Within r2SCAN+SOC, HgTlIBr2 [P2_1/m, no. 11] is found to have a valence-band spin splitting of 0.00 meV, a linear-in-k valence-band spin-splitting parameter of 0.00 eV Å, a conduction-band spin splitting of 0.00 meV and a conduction-band spin-splitting coefficient α of 0.00 eV Å.

AuCu14Ge [Amm2, no. 38] was studied in r²SCAN, where its N_3d(EF) of Cu in states/(eV·Cu atom) equals 0.11, its N_5d(EF) of Au in states/(eV·Au atom) equals 0.11, its N_4s(EF) of Ge in states/(eV·Ge atom) equals 0.085 and its N_4p(EF) of Ge in states/(eV·Ge atom) equals 0.53.

Within r²SCAN, PrNaP2S6 [P2_1/c, no. 14] is found to have a praseodymium 5d occupation number per atom of 1.7, a phosphorus 3p occupation number per atom of 2.9, a sulfur 3p occupation number per atom of 4.6 and an occupied S 3p band centre relative to the VBM of -2.05 eV.

Within r²SCAN, Sc2SbS [R3m, no. 160] is found to have a principal EFG component Vzz at the Sb site of -3.97 ×10²¹ V/m², an asymmetry parameter of the electric field gradient at Sb of 0.00, a Sb quadrupolar coupling constant CQ (absolute value) of 52.2 MHz, a max. NQR freq. (Sb) of 15.6 MHz, a principal EFG component Vzz at the S site of -1.64 ×10²¹ V/m² and an asymmetry parameter of the electric field gradient at S of 0.00.